We ran r2SCAN+rVV10 on K4Pu3SbTe8 (space group R-3m) and found that its first-neighbor distance r(Sb–Te) is 3.10 Å, its first-neighbor distance r(Pu–Te) is 3.15 Å and its first-neighbor distance r(K–Te) is 3.49 Å.

When Cs2Bi2US6 (space group C2/m) is calculated with r2SCAN+rVV10, the bulk modulus K is 35 GPa.

When SnP4O11 (space group Cmce) is calculated with r2SCAN, the convex hull distance ΔE_hull is 25 meV/atom, the cohesive energy per atom is 5.12 eV atom⁻¹, the density is 2.80 g/cm3 and the SOC-corrected formation energy is -2.113 eV atom⁻¹.

We ran r2SCAN+rVV10 on SrEuZnTe3 (space group Cmcm) and found that its local magnetic moment on Eu is 6.89 μB.

We ran r2SCAN on Sr6Ag16N (space group Im-3m) and found that its first-neighbor distance r(Sr–N) is 2.64 Å and its Ag–Ag nearest-neighbor distance is 2.81 Å.

When Li2MnCrSe4 (space group P2/m) is calculated with HSE06, the theoretical bandgap Eg for a single spin orientation is 2.48 eV.

We ran r2SCAN on Y3MgAgAu2In2 (space group Amm2) and found that its imaginary part of the interband dielectric function at 0.5 eV is 23, its imaginary part of the interband dielectric function at 0.75 eV is 28, its imaginary part of the interband dielectric function at 1 eV is 35, its imaginary part of the interband dielectric function at 1.25 eV is 36, its imaginary part of the interband dielectric function at 1.5 eV is 27 and its imaginary part of the interband dielectric function at 2 eV is 18.

When SRO (space group C2/m) is calculated with r2SCAN, the effective mass of electrons is 3.30 m0.